Simulation summary

ZrSrGeO<sub>5</sub> [C2/c, No. 15], neutral point defect V<sub>O</sub> (site 1 of 3), pure-element reservoirs, 32-atom supercell | MACE-MPA-0 (machine-learned potential) | formation energy 5.45 eV
Al<sub>2</sub>CuNiCo [P3m1, No. 156], neutral point defect V<sub>Cu</sub>, pure-element reservoirs, 30-atom supercell | r2SCAN-L | formation energy 1.70 eV
Ta4NbVN6 [P-6], neutral Ta vacancy (site 1 of 3), 36-atom cell, from the pure elements | DFT-PBEsol | formation energy 4.85 eV
Bi<sub>2</sub>RhY [P4/nmm, No. 129], neutral point defect V<sub>Rh</sub>, pure-element reservoirs, 32-atom supercell | r2SCAN+SOC (remark: doubtful: it includes the strain energy of another functional's geometry) | formation energy 0.01 eV
PdCs<sub>2</sub>SeTe [Imm2, No. 44], neutral point defect Cu<sub>i</sub>, pure-element reservoirs, 35-atom supercell | r2SCAN+D3(BJ)-ATM | formation energy 2.07 eV
HBiSe<sub>2</sub>O<sub>6</sub>, neutral point defect V<sub>O</sub> (site 5 of 6) in a sheet, pure-element reservoirs, 30-atom supercell | DFT-PBEsol | formation energy 2.31 eV
Pd<sub>4</sub>Y<sub>3</sub>Mg [P4/mmm, No. 123], neutral point defect Pd<sub>Mg</sub>, pure-element reservoirs, 32-atom supercell | PET-MAD-S 1.6 (machine-learned potential) | formation energy 0.19 eV
GaZn<sub>3</sub>Ca<sub>2</sub>Ge<sub>4</sub> [P-4m2, No. 115], neutral point defect Zn<sub>Ge</sub> (site 3 of 3), pure-element reservoirs, 30-atom supercell | optPBE-vdW (remark: doubtful: it includes the strain energy of another functional's geometry) | formation energy 0.08 eV
In7GaP6As2 [Pm], neutral As-on-P antisite (site 1 of 6), 32-atom cell, from the pure elements | MACE-MPA-0 (machine-learned potential) | formation energy 0.01 eV
HfAuAl [P-6m2], neutral Au-on-Hf antisite, 36-atom cell, from the pure elements | PET-OMAD-S (machine-learned potential) | formation energy 1.15 eV
AlGa<sub>2</sub>In<sub>4</sub>P<sub>7</sub> [Cm, No. 8], neutral point defect In<sub>i</sub>, pure-element reservoirs, 42-atom supercell | DFT-HSE06 (remark: doubtful: it includes the strain energy of another functional's geometry) | formation energy 4.84 eV
InRh<sub>3</sub>Mg<sub>3</sub> [R-3m, No. 166], neutral point defect Rh<sub>Mg</sub>, pure-element reservoirs, 28-atom supercell | SCAN+rVV10 (remark: doubtful: it includes the strain energy of another functional's geometry) | formation energy 2.23 eV
PtRhIr<sub>2</sub> [P4/mmm, No. 123], neutral point defect Rh<sub>Ir</sub>, pure-element reservoirs, 32-atom supercell | DFT-PBEsol | formation energy -0.19 eV
AgNCO [R-3], neutral C-on-N antisite, 24-atom cell, from the pure elements | DFT-r2SCAN | formation energy 0.35 eV
Ag8SeTe3 [P1], neutral Ag vacancy (next to 3 Ag and 3 Te), 24-atom cell, from the pure elements | DFT-PBEsol | formation energy 0.31 eV
Al<sub>2</sub>PtSrSi [I4mm, No. 107], neutral point defect Pt<sub>Al</sub>, pure-element reservoirs, 25-atom supercell | DFT-PBEsol | formation energy -0.14 eV
Ir<sub>2</sub>CaSi [I4<sub>1</sub>/amd, No. 141], neutral point defect V<sub>Ca</sub>, pure-element reservoirs, 32-atom supercell | DFT-r2SCAN | formation energy 4.29 eV
GaSb [P4<sub>2</sub>/mnm, No. 136], neutral point defect Ga<sub>Sb</sub>, Ga-rich case, periodic cell with 32 atoms | BEEF-vdW (remark: doubtful) | formation energy 0.74 eV
AlCuPtY<sub>3</sub>Mg<sub>3</sub> [P3, No. 143], neutral point defect V<sub>Y</sub>, pure-element reservoirs, 27-atom supercell | PET-OMat-S (machine-learned potential) | formation energy 2.69 eV
Sc3Pt7Si4 [P-1], neutral Pt vacancy (next to 5 Pt, 4 Sc and 3 Si), 28-atom cell, from the pure elements | PET-OMat-S (machine-learned potential) | formation energy 1.95 eV
WZn<sub>2</sub>MgO<sub>6</sub> [R3, No. 146], neutral point defect V<sub>W</sub>, pure-element reservoirs, 40-atom supercell | DFT-r2SCAN | formation energy 17.08 eV
Ag2GaGeTe4 [I-4], neutral Ga vacancy, 32-atom cell, from the pure elements | r2SCAN+SOC (remark: doubtful: it includes the strain energy of another functional's geometry) | formation energy 0.11 eV
TaNbWCo9 [Amm2], neutral Ta-on-Co antisite (next to 8 Co, 2 Nb, 1 Ta and 1 W), 24-atom cell, from the pure elements | optB86b-vdW (remark: doubtful: it includes the strain energy of another functional's geometry) | formation energy 1.55 eV
AlIn<sub>2</sub>P<sub>2</sub>As [Cm, No. 8], neutral point defect V<sub>P</sub> (site 3 of 4), pure-element reservoirs, 36-atom supercell | DFT (LDA) (remark: doubtful: it includes the strain energy of another functional's geometry) | formation energy 2.72 eV
Na3InCl6 [P-31c], neutral Na vacancy (site 2 of 2), 40-atom cell, from the pure elements | PET-OMat-S (machine-learned potential) | formation energy 3.82 eV
La<sub>5</sub>CaS<sub>8</sub> [I-4, No. 82], neutral point defect V<sub>S</sub> (site 1 of 2), pure-element reservoirs, 28-atom supercell | PET-OMat-S (machine-learned potential) | formation energy 3.89 eV
TaMgSrBaO<sub>6</sub> [F-43m, No. 216], neutral point defect Mg<sub>Sr</sub>, pure-element reservoirs, 40-atom supercell | DFT-HSE06 (remark: doubtful: it includes the strain energy of another functional's geometry) | formation energy 2.37 eV
HfCu<sub>2</sub>Ba<sub>2</sub>S<sub>5</sub> [C2/m, No. 12], neutral point defect V<sub>S</sub> (next to 2 Cu), pure-element reservoirs, 30-atom supercell | DFT-HSE06 (remark: doubtful: it includes the strain energy of another functional's geometry) | formation energy 3.65 eV
VZr<sub>2</sub>Si<sub>2</sub> [P4/mbm, No. 127], neutral vanadium-on-Si antisite, pure-element reservoirs, 30-atom supercell | PET-MAD-S 1.6 (machine-learned potential) | formation energy 3.31 eV
GaInAsSb [P-4m2, No. 115], neutral point defect Cu<sub>i</sub>, pure-element reservoirs, 32-atom supercell | DFT-HSE06 (remark: doubtful: it includes the strain energy of another functional's geometry) | formation energy 1.43 eV
SrGeV2O8 [P-3], neutral V vacancy, 36-atom cell, from the pure elements | DFT-r2SCAN | formation energy 12.45 eV
PdNb<sub>6</sub>Ta [I4/mmm, No. 139], neutral point defect V<sub>Ta</sub>, pure-element reservoirs, 32-atom supercell | PET-MAD-S 1.6 (machine-learned potential) | formation energy 1.71 eV